First-principles data

Q: What does HSE give for a vacancy of Ge in rutile GeO2 [P42/mnm] (charge 0, spin 1, about Cs symmetry, nucleus: O with 2 Ge at 1.78 Å, 2.21 Å from the atom with the most spin, mean of 2 alike) (remark: a lower, rearranged state exists; the state is in doubt; the ground state is unsure)?
A: The l = 1 component of the spin population in the atom's PAW sphere is 0.071 electrons.